At the r²SCAN+rVV10 level, Rb$_{2}$USi$_{4}$O$_{12}$ (P$\bar{1}$, No. 2) shows a bulk modulus of 38 GPa.
According to r2SCAN, cubic calcium titanate (Pm$\bar{3}$m, No. 221) has a magnetic moment of 0.00 μB/atom.